dissociative electron attachment to gas-phase TaF(OH) forming OH⁻ and TaF
functional: CCSD(T)//ωB97X-D3(BJ)
remark: not checked against measurements; a ground state's spin is unsure; spin-contaminated
thermodynamic threshold (T = 0 K): 3.61 eV